Simulation summary

- Ba2Sn3Ge3 [P-6m2], (20-21) surface: DFT-r2SCAN surface energy 0.43 J/m²